Simulation summary

Formula & Case & Theory & Remark & ε(+2/+1) − E_VBM, 4H-SiC [eV] \\
\hline
C vacancy with added 4 H near the interface of SiO2 on the polar faces of 4H-SiC & 3.8 Å into the 4H-SiC from interface 1, the Si face, (0001), of 4H-SiC against SiO2 & r2SCAN & one site in one model; a metastable level in HSE06; the same calculation in HSE06 missed its lab check & 1.04 \\